Computed values

[r²SCAN+rVV10//rev-vdW-DF2] *BBB → *B2 + *B on t-MoSi2(112) (tetragonal phase, Si-terminated) (remark: the same calculation in rev-vdW-DF2 missed its lab check; the saddle has no imaginary mode on a rigid slab; the surface itself rearranges; the barrier may be too low, as DFT didn't follow the whole path): activation barrier from the adsorbed reactant = 1.08 eV
[optB88-vdW//rev-vdW-DF2] the reaction SiH2Cl2* → SiH2Cl* + Cl* on Co/Si-terminated CoSi(100) (remark: the same calculation in rev-vdW-DF2 missed its lab check; it probably has a faster way to split): activation barrier from the adsorbed reactant = 0.41 eV, energy of the transition state relative to the gas-phase reactant = -1.19 eV